First-principles data

| Compound | Space group | System | Functional | Result |
|---|---|---|---|---|
| TaMn4Ru | F-43m | (111)-plane biaxial strain: +2% | BEEF-vdW | density of states within about 0.2 eV of the Fermi energy 1.103 states/eV per atom; total energy per atom referenced to zero strain 14.06 meV per atom; average of the two in-plane principal stresses (tension taken as positive) 8.935 GPa |
| Nb3VSi2C2 | P3m1 | lattice parameters set to Nb3VGa2C2 values | MS-B86bl | density of states within about 0.2 eV of the Fermi energy 0.561 states/eV per atom |
| MoRh6Ga | P4/mmm | - | PBEsol | density of states within about 0.2 eV of the Fermi energy 0.666 states/eV per atom; G_VRH 139.8 GPa; isotropic Young's modulus in the Voigt–Reuss–Hill (VRH) scheme 358.2 GPa; elastic tensor component C11 491.6 GPa; elastic tensor component C12 117.4 GPa; elastic tensor component C13 205.1 GPa |
| Hf2V2CN3 | Cmmm | - | LDA | density of states within about 0.2 eV of the Fermi energy 0.531 states/eV per atom |